Simulation summary

VNIBr$_3$ (space group P$\bar{1}$) / r2SCAN+D3(BJ) (remark: doubtful: it relaxed to a cell whose proportions differ from the given one's by over 8%) / effective mass of electrons: 5.86 mₑ
SnCaC$_4$N$_4$S$_4$ (space group C2) / PBEsol / effective mass of electrons: 0.78 mₑ
Cu$_3$K$_2$CsAs$_2$ (space group R$\bar{3}$m) / HSE06 (remark: doubtful) / effective mass of electrons: 0.37 mₑ
PbAgBr$_3$ (space group Pm) / PBEsol (remark: doubtful) / effective mass of electrons: 0.41 mₑ
AuScSe$_2$ (space group R3m) / r²SCAN / effective mass of electrons: 0.44 mₑ
ZrHfNaN$_3$ (space group C2/m) / optB88-vdW (remark: doubtful) / effective mass of electrons: 0.74 mₑ
ordered PbS$_{0.2}$Te$_{0.8}$ (space group R3m) / PBEsol (remark: doubtful: the gap is so narrow that the bands may be inverted) / effective mass of electrons: 0.35 mₑ
BeSiP$_2$ (space group Pna2$_1$) / GLLB-SC / effective mass of electrons: 0.35 mₑ